According to DFT (r2SCAN), a neutral Rh interstitial ($\mathrm{Rh_{i}}$) in La$_6$RhZn$_2$ (P$\bar{6}$2m) (27-atom cell) has a greatest distance moved by any host atom of 1.326 Å.